First-principles data

formula & space group & case & method & remark & formation energy [eV] \\
\hline
Sc2IrCu & P4/mmm & neutral Ir vacancy, vs. pure elements, 32 atoms/cell & MACE-MPA-0 (machine-learned potential) & - & 2.30 \\
W3MoSSe7 & Pm & neutral Se vacancy (site 6 of 7), vs. pure elements, 24 atoms/cell & MS-B86bl & doubtful: it includes the strain energy of another functional's geometry & 2.70 \\
MgPbSn4Se6 & P2/m & neutral Se vacancy (site 4 of 4), 24-atom cell, from the pure elements & PET-MAD-S 1.6 (machine-learned potential) & - & 2.08 \\
Al2B4N5As & Cm & neutral Al vacancy (site 2 of 2), 24-atom cell, from the pure elements & MACE-MPA-0 (machine-learned potential) & - & 2.43 \\
ZrTi2O6 & C2 & neutral Zr vacancy, vs. pure elements, 36 atoms/cell & MS-B86bl & doubtful: it includes the strain energy of another functional's geometry & 15.05 \\
ZrTiGeSi3 & C2221 & neutral Zr-on-Ge antisite, 36-atom cell, from the pure elements & r2SCAN+rVV10 & doubtful: it includes the strain energy of another functional's geometry & 0.88 \\
RbMnAs & P4/nmm & neutral antisite As on the Mn sublattice, vs. pure elements, 24 atoms/cell & PBEsol & - & 1.28 \\
stillwellite-type SrBPO5 & - & neutral O vacancy (next to 2 B), vs. pure elements, 24 atoms/cell & PBEsol & - & 6.21 \\
LiAuP2 & Cc & neutral Au vacancy, vs. pure elements, 32 atoms/cell & HSE06 & doubtful: it includes the strain energy of another functional's geometry & 1.64 \\
HfZr3P4 & P3m1 & neutral P vacancy (site 3 of 4), 32-atom cell, from the pure elements & PET-MAD-S 1.6 (machine-learned potential) & - & 3.84 \\
Si3CGe2 & Cm & neutral Ge interstitial, vs. pure elements, 36 atoms/cell & SevenNet-0 (machine-learned potential) & - & 1.66 \\
TiTaIr2 & P4/mmm & neutral antisite Ir on the Ti sublattice, vs. pure elements, 32 atoms/cell & r2SCAN-L & doubtful: it includes the strain energy of another functional's geometry & 0.49 \\
Sc4Pt2AgZn & R-3m & neutral Zn vacancy, vs. pure elements, 32 atoms/cell & r2SCAN+SOC & - & 0.74 \\
ZrTi2N3 & P-3m1 & neutral Zr vacancy, 48-atom cell, from the pure elements & GAM & doubtful: it includes the strain energy of another functional's geometry & 1.66 \\
Sr2Au3Zn4Sn & P-4m2 & neutral Au vacancy (4-fold site), 30-atom cell, from the pure elements & rev-vdW-DF2 & doubtful: it includes the strain energy of another functional's geometry & 1.04 \\
AuNiBi2 & P-3m1 & neutral Bi vacancy, vs. pure elements, 36 atoms/cell & mBEEF & doubtful: it includes the strain energy of another functional's geometry & 1.57 \\
CaPt2AlGe & P4/nmm & neutral Al vacancy, vs. pure elements, 30 atoms/cell & r2SCAN+SOC & doubtful: it includes the strain energy of another functional's geometry & 2.58 \\
W3SnS4Se4 & Pm & neutral antisite Sn on the W sublattice (next to 1 S and 5 Se), vs. pure elements, 24 atoms/cell & r²SCAN & doubtful: it includes the strain energy of another functional's geometry & 4.07 \\
MgSn2O3 & Pmmn & neutral Sn vacancy, vs. pure elements, 24 atoms/cell & rVV10 & doubtful & 2.38 \\
V4W3Mn & P4/mmm & neutral W vacancy (8-fold site), vs. pure elements, 32 atoms/cell & r²SCAN & - & 3.79 \\
MnCoNi6 & C2/m & neutral Co vacancy, vs. pure elements, 32 atoms/cell & r²SCAN & - & 1.80 \\
Zr2SnSiTe2 & P-4m2 & neutral Sn vacancy, vs. pure elements, 24 atoms/cell & PET-OMat-S (machine-learned potential) & - & 1.79 \\
AuSnSb & F-43m & neutral Au interstitial, 24-atom cell, from the pure elements & r2SCAN+D3(BJ) & - & 0.86 \\
Ga8PAs4Sb3 & Cm & neutral antisite P on the Sb sublattice (site 1 of 3), vs. pure elements, 32 atoms/cell & r²SCAN & - & -0.50 \\